{"formula": "trigonal TlBe2I5", "sg": "P31m", "xc": "DFT (PBE)", "mass per unit volume [g/cc]": 4.38, "decomposition energy ΔE_d (compound minus competing phases) [meV atom⁻¹]": 40, "cohesive energy [eV/atom]": 2.57}